Sr14Ge11N6 (space group Pmmn), (001) surface / r2SCAN+rVV10 / work function 2.0 eV
RhVO4 (space group Cmcm) / r2SCAN+U / volume 12 Å³ per atom
Hf4V3C3Cl7F (space group P3m1) / r2SCAN / chroma C* 3 / lightness L* 52 / redness a* 3 / yellowness b* 1 / least plasma energy over polarisations 0.00 eV / ratio of the second-greatest to the greatest of the three principal plasma energies 0.83
ZnB2Se4 (space group Pban), (001) surface / r2SCAN+rVV10 / ionization potential 5.7 eV